Computed values

V4Ta2O9 in C2/c was studied in r2SCAN+U, where its cell volume per atom equals 11.1 A^3/atom.

Within GGA-PBEsol, ReTa4Si2As in I4/mcm is found to have an enthalpy of formation of -0.49 eV/atom.

Se8S in C2 was studied in HSE, where its computed E_g equals 1.99 eV.

CsBi3Ge2As6O24 in P-3 was studied in r²SCAN, where its net spin moment equals 0.00 μ_B/atom.

Within r2SCAN+U, Sr3Fe2TeO9 in P-3m1 is found to have a rigidity modulus of 79 GPa and a Young's modulus of 201 GPa.

LiPt2Ga4 in R-3m was studied in r²SCAN, where its width of the spectral range with hyperbolic behavior equals 0.00 eV, its CIELAB chroma equals 21, its CIE 1976 lightness (L*) equals 79, its a* equals 8, its b* value equals 19 and its minimum ħω_p over polarizations equals 7.75 eV.

MgTe in F-43m was studied in r2SCAN+rVV10 with the gap of HSE06, with independent particles, where its film k at 248 nm equals 1.52 and its n (film, λ = 248 nm) equals 3.78.

Bi2PTe3I2Br in Cm was studied in HSE, where its computed E_g equals 1.43 eV.